NdThP3Se (P2/m) | r2SCAN meta-GGA | calculated density 6.52 g/cc